| Compound | Case | Method | Remark | Result |
|---|---|---|---|---|
| β-Si₃N₄(0001) terminated with 6.0 NH₂/nm² and 6.0 NH/nm² | etch step (*N)2SiF2 + HF(g) + HF(g) → (*N)SiF3 + *NH + HF(g) (HF breaking the Si-N back bond, with a second HF as the proton's relay; once the site has reacted with 1 HF; the site also has a dative bond to *NH2), simulation cell with a 1.50 nm² cross-section parallel to the surface | r2SCAN+rVV10 | - | d_Si-F (new bond, product) 1.68 Å; d_N-H (new bond, product) 1.01 Å |
| Si(100)-(2×1) surface with every surface dimer terminated by one F per atom | etch step F(g) → F (on its neighbour Si), with the surface's Si-Si parted (the first reaction of F• near the Si-Si back bond of (*Ge)(*Si)SiF2; once the site has reacted with 1 F2; Ge in place of one of the site's Si neighbours), simulation cell with a 1.18 nm² cross-section parallel to the surface | r2SCAN+rVV10 | - | d_Si-F (new bond, product) 1.65 Å |
| 4H-SiC(0001) with a monolayer of H (one on each outermost Si atom) | etch step (*C)2SiF2 + HF(g) + H2O(g) → (*C)SiF3 + *CH + H2O(g) (HF breaking the Si-C back bond, with H2O as the proton's relay; once the site has reacted with 1 HF), computational cell spanning 0.98 nm² in the surface plane | r2SCAN+rVV10 | on the hexagonally stacked one of this polytype's two terraces; other bonds change too | equilibrium length of the product's new Si-F bond 1.59 Å; equilibrium length of the product's new C-H bond 1.08 Å |